r²SCAN gives V4C3 (R-3m) a resistivity times mean free path along worst axis of 25.4 ×10⁻¹⁶ Ω m².

r2SCAN+rVV10 predicts that AuSb3 (No. 166) has a resistivity times mean free path along worst axis of 9.06 ×10⁻¹⁶ Ω m².

r2SCAN+rVV10 gives Bi5S7 (No. 12) a resistivity times mean free path along worst axis of 111 ×10⁻¹⁶ Ω m².

r²SCAN gives CuAu4Zn7 (No. 2) a resistivity times mean free path along worst axis of 15.5 ×10⁻¹⁶ Ω m².

r²SCAN predicts that Ta2Ni2Ga (No. 65) has a resistivity times mean free path along worst axis of 22.6 ×10⁻¹⁶ Ω m².

r²SCAN gives Y4Ni3Ru (P4/mmm) a resistivity times mean free path along worst axis of 15.2 ×10⁻¹⁶ Ω m².

r²SCAN gives MoMnB3 (No. 63) a resistivity times mean free path along worst axis of 20.1 ×10⁻¹⁶ Ω m² and a spin polarisation of current of -9 %.

r²SCAN gives Cu4ZnS4 (I-42m) a resistivity times mean free path along worst axis of 14.3 ×10⁻¹⁶ Ω m².

r²SCAN predicts that ScHfPTe (No. 160) has a resistivity times mean free path along worst axis of 212 ×10⁻¹⁶ Ω m².

r²SCAN predicts that LaRh3Pd2 (P6/mmm) has a resistivity times mean free path along worst axis of 11.3 ×10⁻¹⁶ Ω m².

r²SCAN predicts that CaYCuSi3 (No. 69) has a resistivity times mean free path along worst axis of 34.1 ×10⁻¹⁶ Ω m².

r²SCAN predicts that Ca4Cu2Au5 (No. 10) has a resistivity times mean free path along worst axis of 21.3 ×10⁻¹⁶ Ω m².